Simulation summary

| crystal | space group | functional | result |
|---|---|---|---|
| ZnCu2SiSe3S | Cm | r2SCAN meta-GGA | D_calc 5.02 g/cc; decomposition energy (negative if stable) 10 meV/atom; cohesive energy per atom 3.59 eV per atom |
| Sc2Zn16Ge | R3m | Meep, on r2SCAN | WGP extinction ratio at 193 nm 5.3 dB; WGP transmission T (λ = 193 nm) 27 % |